Calculated properties

At the DFT-PBEsol level, BiInAu [No. 186] shows a lowest optical phonon frequency at Γ (imaginary shown as negative) of 28.11 cm-1.
At the DFT (LDA) level, the (100) surface of Rh2AgGa2 [P4/mbm] (14.2 Å film) shows a WF of 4.79 eV.
According to DFT (LDA), the (10-10) Ga6Ni2Co surface [No. 164] (film 13.8 angstroms in thickness) has a computed band gap Eg of 0.00 eV.
At the DFT-PBEsol level, the neutral point defect O_i in VNbTi [No. 129] (24-atom simulation cell) shows an electronic DOS in a window of about ±0.4 eV centered on the Fermi energy of 1.333 states/eV per atom.
At the HSE12 level, the (11-20) surface of Cs5AuAs2 [R-3m] (12.3 Å film) shows an electron affinity of 1.28 eV.
According to DFT-PBEsol, a (10-10) film of Zr2NiZn3 (about 9 Å thick (on the ordered crystal's own axes), with Ag for the outermost Zn) has a WF of 3.85 eV.
At the r²SCAN+SOC level, the (110) surface of Pt4AuCu [P4/mmm] (7.8 Å film) shows an electronic DOS in a window of about ±0.2 eV centered on the Fermi energy of 0.987 states/eV per atom.
According to DFT (r2SCAN), the point defect Ag_Cd (site 3 of 3) in ZnHg4Cd3S8 [No. 6] (1 of 6 replaced) has a substitution energy of 2.15 eV.
According to r²SCAN+rVV10, the (11-20) NiPdF6 surface [No. 148] (film 7.4 angstroms in thickness) has an ionization potential of 8.67 eV.
According to DFT-PBEsol, BiPbCsCl6 [No. 149] (remark: without LO-TO splitting) has a highest optical phonon frequency at Γ of 239 cm-1.
At the DFT-PBEsol level, the point defect Cs_K in K2P2O5F2 [No. 15] (1 of 8 replaced) (remark: doubtful: the cell isn't fully relaxed) shows a substitution energy of 0.11 eV.
At the DFT (r2SCAN) level, the neutral point defect Y_Al (12-fold site) in Al5Mn2Y [No. 139] (32-atom simulation cell) shows an electronic DOS in a window of about ±0.4 eV centered on the Fermi energy of 0.455 states/eV per atom, a spin polarisation of the electronic states near the Fermi level of -23.56 % and a largest local spin magnetic moment μ_spin of 3.431 μ_B.
At the HSE06+D3(BJ) level, Ga6Se5S [P3m1] shows a computed max. energy gap near EF of 1.914 eV and a computed gap between the highest occupied and lowest unoccupied levels of 1.914 eV.
According to hybrid DFT (HSE06), the (11-20) Ga3Ba2Si surface [No. 187] (film 8.6 angstroms in thickness) has a WF of 3.11 eV.
At the DFT-PBEsol level, a neutral Mn interstitial in CsLiMnTe2 [I-4m2] (45-atom cell) (remark: not the ground state) shows a net magnetic moment of the simulation cell (spin only) of 48 μ_B and a largest local spin magnetic moment μ_spin of 4.322 μ_B.
At the hybrid DFT (HSE06) level, a neutral Si vacancy in Sr2SiS4 [Ama2] (28-atom cell) shows an avg. 1NN radial relaxation around the defect (+ outward, − inward) of -0.376 Å and a largest host-atom relaxation distance of 2.382 Å.
At the mBEEF level, the neutral point defect v_S (site 6 of 6) in VMo3S6Se2 [No. 8] (pure-element reservoirs, 24-atom supercell) (remark: doubtful: it includes the strain energy of another functional's geometry) shows a formation enthalpy of 2.36 eV.
According to DFT-PBEsol, Na substituting for Sr (10-fold site) in Sr3TiO5 [I4/mcm] (1 in 12) has a net magnetic moment of the simulation cell (spin only) of 1 μ_B and a largest local spin magnetic moment μ_spin of 0.231 μ_B.
At the AM05 level, Cu3In [P63/mmc] (remark: doubtful: it includes the strain energy of another functional's geometry) shows an E_form of -0.01 eV/atom.
According to HISS, the (10-10) Bi2UO6 surface [No. 164] (film 10.0 angstroms in thickness) has a computed band gap Eg of 3.56 eV.
At the DFT (r2SCAN) level, a neutral In vacancy (site 2 of 3) in In3GaAs4 [P3m1] (32-atom cell) shows an avg. 1NN radial relaxation around the defect (+ outward, − inward) of -0.244 Å and a largest host-atom relaxation distance of 0.269 Å.
At the optB88-vdW level, Mo2V3Nb2 [No. 166] shows an electronic DOS in a window of about ±0.2 eV centered on the Fermi energy of 1.174 states/eV per atom.
According to rev-vdW-DF2, the (010) Al4GaP2Sb3 surface [No. 8] (film 8.3 angstroms in thickness) has a computed lowest direct bandgap of 1.148 eV.
According to DFT (LDA), IrCrTiHf [No. 139] has a magnetic moment of 0.14 μB/atom.
At the DFT (r2SCAN) level, the neutral point defect Pt_Zr in PtV3Zr2 [No. 194] (pure-element reservoirs, 36-atom supercell) shows a formation enthalpy of 0.04 eV.
At the MACE-MPA-0 (machine-learned potential) level, the (100) Co5V2Ta surface [No. 139] (film 5.4 angstroms in thickness) shows a surface energy per unit area of 2.57 J/m².
At the DFT-PBEsol level, CaLi2Br4 [No. 12] shows a cell parameter a of 13.71 Å, a unit-cell edge length b of 4.269 Å, a cell parameter along the c axis of 6.919 Å, a crystal density of 3.192 g cm⁻³, an average nearest-neighbor distance ⟨dNN⟩ of 2.571 Å and a conventional unit-cell parameter β of 106.3 deg.
According to DFT (r2SCAN), the (110) surface of YZrN2 [P4/mmm] (7.0 Å film) has a computed band gap Eg of 0.00 eV.
According to DFT-PBEsol, MnCo3Ga2 [Cmmm] has an electronic DOS in a window of about ±0.2 eV centered on the Fermi energy of 0.546 states/eV per atom, a spin polarisation of the electronic states near the Fermi level of 50.25 %, an arithmetic mean of the Voigt and Reuss shear moduli of 85.45 GPa, an aggregate Young's modulus Y (VRH) of 224.9 GPa, a largest local spin magnetic moment μ_spin of 2.818 μ_B and a Voigt-Reuss-Hill Poisson ratio ν_VRH of 0.316.
At the PET-OMat-S (machine-learned potential) level, AlZn3Ag3 [No. 176] (remark: without LO-TO splitting) shows a highest optical phonon frequency at Γ of 197 cm-1.
According to DFT-PBEsol, the neutral point defect V_Ga (site 4 of 4) in Ga5Zn3Sr2 [No. 115] (30-atom simulation cell) has an electronic DOS in a window of about ±0.4 eV centered on the Fermi energy of 0.358 states/eV per atom.
At the rev-vdW-DF2 level, a sheet of ZrSe2 [P63mc] (2 layers) shows an electron effective mass of 0.35 m₀.